Crystal	Symmetry	System	Functional	Remark	Result
the gas-phase protolysis TaH2(NH2)Cp2 + NH3 → TaH(NH2)2Cp2 + H2	-	-	PBE0-D3(BJ)//ωB97X-D3(BJ)	the same calculation in ωB97M-V missed its lab check on transition metals' reaction enthalpies	enthalpy change of the reaction at 298 K 23.8 kJ mol⁻¹
gallium(III) antimonide	F4̄3m	under uniaxial strain perpendicular to (110), in-plane lattice parameters fixed	DFT-r2SCAN	-	volume change at 18% tensile strain 18.0 %; volume change at 21% tensile strain 21.0 %; volume change at 24% tensile strain 24.0 %; volume change at 27% tensile strain 27.0 %; volume change at 30% tensile strain 30.0 %
magnesia	-	Ptᵢ defect, in the lowest-energy configuration along its migration path	DFT-HSE06	not checked against measurements	relaxation volume (charge state +2, electron reservoir at the VBM) 34.7 Å3; relaxation volume for q = +2, E_F at the CBM 55.4 Å3
interstitial nitrogen near the interface of SiO₂ on Si₃N₄	-	1.1 Å from interface 2 on the a-SiO₂ side, q = +1: 1 N + 1 Si neighbours, q = -3: 3 Si neighbours	DFT-r2SCAN	one site in one model; one charge is only metastable; the same calculation in HSE06 missed its lab check	(0/-1) charge transition level above the VBM of amorphous Si₃N₄ -0.48 eV
Ga vacancy near the HfO₂/GaN(0001) interface	-	3.5 Å into the GaN from interface 1 (Ga-face (0001) GaN against HfO₂), site bonded to 4 N	DFT-HSE06	one site in one model; the defect moves or rebonds away from this site; this method missed its lab check	Fermi contact coupling of 14N at the atom carrying the most spin, charge state +4 100.3 MHz
bixbyite indium sesquioxide	Ia3̄	V_O-Zn_In associate, lowest-energy structure taken separately for each charge	DFT-r2SCAN	not checked against measurements	lowest principal value of the force dipole tensor at defect charge q = +1, Fermi level at the top of the valence band (positive when it dilates the crystal) -5.1 eV; intermediate principal value of the elastic dipole tensor (positive = expansive) for charge state +1, Fermi level at the VBM -1.5 eV; most positive principal value of the elastic dipole tensor for charge state +1, Fermi level pinned at the VBM (positive for an expansive defect) 0.4 eV
hydroxylated hexagonal La2O3(0001), with 10.0 OH per nm²	-	N atom (in C8H20N2OTa; bonded to 2 C and Ta) of the adsorbed product of the step O-Ta(NtBu)(NEt2)2* + H2O → O-Ta(NtBu)(NEt2)(OH)* + HNEt2 (earlier: Ta(NtBu)(NEt2)3 binds at O-H and loses NEt2 as HNEt2), coverage 0.83 per nm²	r²SCAN ΔSCF on r²SCAN+rVV10 geometries	not checked against measurements; one of several forms of this termination; the surface is metastable, as it has a lower form; the product may have lower forms	initial-state part of the N 1s shift (relative to N bonded to 2 C and Ta in gaseous Ta(NtBu)(NEt2)3) -0.77 eV
4H-carborundum	-	Fᵢ-Ti_Si associate, 4H polytype, charge 0, spin 1/2, on the quasi-cubic site of Si, about Cs symmetry, nucleus: Si with 4 C at 1.83 to 1.91 Å, 3.23 Å from the atom with the most spin, mean of 2 alike	DD-PBE0 on HSE06 geometries	this charge is never the stable one; the isotropic part lacks core polarization	A_iso(²⁹Si) -21.3 MHz; A_dip(²⁹Si) (A∥ = A_iso + 2A_dip) -1.05 MHz